{"compound": "AgAu2", "space_group": "Immm", "system": "dilute K dopant", "method": "DFT-r2SCAN", "heat of solution of K on Ag's site [eV]": 0.77, "heat of solution of K on Ag's site at saturation [eV]": 2.06, "change of volume by one atom of K on Ag's site [Å³]": 11.6, "binding energy of K on Ag's site with a vacancy [eV]": 0.48}